{"formula": "Co₃AgCu₂", "sg": "P3m1", "xc": "optB88-vdW", "remark": "doubtful: it includes the strain energy of another functional's geometry", "E_form [eV atom⁻¹]": 0.24}
{"formula": "MnFe₄PtNi₄", "sg": "P4mm", "xc": "BEEF-vdW", "remark": "doubtful: it includes the strain energy of another functional's geometry", "E_form [eV atom⁻¹]": -0.02}
{"formula": "Pb₄Sn₄S₂TeSe₅", "sg": "Pm", "xc": "revTPSS", "remark": "doubtful: it includes the strain energy of another functional's geometry", "E_form [eV atom⁻¹]": -0.49}
{"formula": "Ba₃Sr", "sg": "C2/m", "xc": "PBEsol", "remark": "doubtful: it relaxed to a cell whose proportions differ from the given one's by over 8%", "E_form [eV atom⁻¹]": 0.02}
{"formula": "Au₈Sn₂SiGeSb₄", "sg": "C2/m", "xc": "HSE06", "E_form [eV atom⁻¹]": 0.07}
{"formula": "TaNiCu", "sg": "P-6m2", "xc": "rMS-RPBEl", "remark": "doubtful: it includes the strain energy of another functional's geometry", "E_form [eV atom⁻¹]": -0.11}
{"formula": "Sr₂Au₃Zn₄Sn", "sg": "P-4m2", "xc": "LDA", "remark": "doubtful: it includes the strain energy of another functional's geometry", "E_form [eV atom⁻¹]": -0.48}
{"formula": "NbCoTe₂", "sg": "Cmce", "case": "2D sheet, 1 layer", "xc": "r2SCAN", "remark": "doubtful: it includes the strain energy of another functional's geometry", "E_form [eV atom⁻¹]": -0.34}
{"formula": "germanium(IV) selenide", "sg": "Fdd2", "xc": "r2SCAN", "remark": "doubtful: it includes the strain energy of another functional's geometry", "E_form [eV atom⁻¹]": -0.30, "measured": "GeSe2 (phase not stated): formation enthalpy -93.2 kJ/mol (298.15 K)"}
{"formula": "Co₂Al₅", "sg": "P6₃/mmc", "xc": "WC", "remark": "doubtful: it includes the strain energy of another functional's geometry", "E_form [eV atom⁻¹]": -0.48, "measured": "formation enthalpy -70 kcal/mol (298 K)"}
{"formula": "K₂NaH₃Cl₆", "sg": "C2/m", "xc": "r2SCAN", "E_form [eV atom⁻¹]": -1.37}
{"formula": "LaNiGe₂", "sg": "Cmcm", "xc": "PBEsol", "E_form [eV atom⁻¹]": -0.83}
{"formula": "Mg₂PdSn₂", "sg": "I4₁/amd", "xc": "r²SCAN+D3(BJ)-ATM", "E_form [eV atom⁻¹]": -0.41}
{"formula": "Sc4TaP3N2", "sg": "Imm2", "xc": "vdW-DF2", "E_form [eV atom⁻¹]": -1.28}
{"formula": "IrCoPbO₆", "sg": "P-31m", "xc": "LDA", "remark": "doubtful: it includes the strain energy of another functional's geometry", "E_form [eV atom⁻¹]": -1.19}
{"formula": "VMo₄", "sg": "R-3m", "xc": "HSE06", "remark": "doubtful: it includes the strain energy of another functional's geometry", "E_form [eV atom⁻¹]": -0.10}
{"formula": "Hf6VZn5", "sg": "Cmmm", "xc": "r2SCAN", "remark": "doubtful", "E_form [eV atom⁻¹]": -0.20}
{"formula": "Rb2CuAuI2Br4", "sg": "Fmmm", "xc": "TPSS", "remark": "doubtful: it includes the strain energy of another functional's geometry", "E_form [eV atom⁻¹]": -0.87}
{"formula": "LaAu4", "sg": "I4/mmm", "xc": "PET-MAD-S 1.6 (machine-learned potential)", "E_form [eV atom⁻¹]": -0.60}
{"formula": "CaZrIr₂", "sg": "P4/mmm", "xc": "r2SCAN", "E_form [eV atom⁻¹]": -0.72}
{"formula": "Ti2RuSi2", "sg": "P4/mbm", "xc": "N12", "remark": "doubtful: it includes the strain energy of another functional's geometry", "E_form [eV atom⁻¹]": -1.01}
{"formula": "KRbSn₂SO₂", "sg": "C2/m", "xc": "MACE-MPA-0 (machine-learned potential)", "E_form [eV atom⁻¹]": -1.26}
{"formula": "Cs₅AuP₂", "sg": "R-3m", "xc": "HSE06", "E_form [eV atom⁻¹]": -0.32}
{"formula": "potassium tetrachloridoferrate(III)", "sg": "P2₁/c", "xc": "LDA", "remark": "doubtful: it includes the strain energy of another functional's geometry", "E_form [eV atom⁻¹]": -1.37}
{"formula": "AgGaP2S6", "sg": "C2", "xc": "PET-OMat-S+D3(BJ) (machine-learned potential)", "E_form [eV atom⁻¹]": -0.41}
{"formula": "RuCo₂Al₃", "sg": "P4/mmm", "xc": "r²SCAN-L", "remark": "doubtful: it includes the strain energy of another functional's geometry", "E_form [eV atom⁻¹]": -0.61}
{"formula": "HfZrN₂", "sg": "P-6m2", "xc": "r²SCAN+SOC", "E_form [eV atom⁻¹]": -1.88}
{"formula": "Si₇C₂Ge₅", "sg": "C2", "xc": "PBEsol", "E_form [eV atom⁻¹]": 0.09}
{"formula": "Cd₂ZnHg₅S₆Se₂", "sg": "P1", "xc": "PBEsol+D3", "remark": "doubtful: it includes the strain energy of another functional's geometry", "E_form [eV atom⁻¹]": -0.44}
{"formula": "K₂CdPbO₄", "sg": "P2/m", "xc": "r2SCAN", "E_form [eV atom⁻¹]": -1.41}
{"formula": "CsCa₂O₆I", "sg": "R3", "xc": "PBEsol", "E_form [eV atom⁻¹]": -1.85}
{"formula": "TaSn₂SSe₅", "sg": "Cm", "case": "2D sheet, 1 layer", "xc": "HSE06+D3(BJ)", "remark": "doubtful: it includes the strain energy of another functional's geometry", "E_form [eV atom⁻¹]": -0.44}